Simulation summary

Crystal	Space group	Case	Theory	Remark	Result
BaMnP	P4/nmm	(100) facet, 7.5 Å thick	DFT (PBEsol)	-	mean NN distance 2.527 Å; z<sub>max</sub> − z<sub>min</sub> of the slab's atomic positions 5.789 Å; shortest interatomic distance 2.211 Å
Sc<sub>3</sub>Ir<sub>2</sub>Co	P-3m1	(10-10) facet, 3.9 Å thick	DFT (PBEsol)	-	vacuum work function 2.56 eV
W5Mo	P4/mmm	(101) surface, 12.0 Å film	HSE06 hybrid DFT	doubtful: it includes the strain energy of another functional's geometry	surface energy γ 4.20 J m-2
CsLaTe<sub>2</sub>	P6<sub>3</sub>/mmc	bismuth dopant on a tellurium site, dopant: Bi, 6.25%	HSE06 hybrid DFT	-	theoretical widest DOS gap near the Fermi level E<sub>F</sub> 1.274 eV; theoretical E<sub>gap</sub> (HOMO-LUMO) 0.000 eV; total magnetic moment per cell 1 μB; maximum spin magnetic moment on a single atom 0.342 μB
Si3GeS4	Cm	-	SevenNet-l3i5 (machine-learned potential)	doubtful: it includes the strain energy of another functional's geometry	excess enthalpy over a mechanical mixture of Cmc21 SiS and Cmc21 GeS 3.802 meV/atom
Ca<sub>2</sub>AuZn<sub>4</sub>Si<sub>3</sub>	P-4m2	hafnium dopant on a calcium site, 1 out of 8	r2SCAN meta-GGA	-	DOS within ~0.4 eV of E<sub>F</sub> 0.238 states/eV per atom
ordered PbSnSe<sub>0.5</sub>Te<sub>1.5</sub>	R3m	-	DFT-LDA	-	polycrystalline shear modulus in the Voigt-Reuss-Hill approximation 27.92 GPa; polycrystalline Young's modulus (Hill) 69.61 GPa; elastic stiffness c11 90.65 GPa; elastic stiffness c12 21.46 GPa
MnPt<sub>7</sub>Si<sub>2</sub>	I4/mmm	(100) facet, 7.9 Å thick	DFT (PBEsol)	not the ground state	magnetization M 0.41 μ_B/atom
Cu3Zn	Pm-3m	(111) surface, 8.4 Å film	DFT (PBEsol)	-	theoretical band-gap energy 0.00 eV
Y<sub>3</sub>PSb<sub>2</sub>	Fmmm	-	CHGNet 0.3.0 (machine-learned potential)	-	polycrystalline shear modulus in the Voigt-Reuss-Hill approximation 7.21 GPa; polycrystalline Young's modulus (Hill) 20.64 GPa; elastic stiffness c11 71.33 GPa; elastic stiffness c12 59.26 GPa; elastic stiffness c13 29.79 GPa; elastic stiffness c33 80.85 GPa
MoAlB<sub>4</sub>	Immm	-	HSE06 hybrid DFT	-	DOS within ~0.4 eV of E<sub>F</sub> 0.209 states/eV per atom
Ru<sub>2</sub>CoNiAl<sub>4</sub>	I4/mmm	(100) facet, 6.2 Å thick	r2SCAN meta-GGA	-	vacuum work function 4.88 eV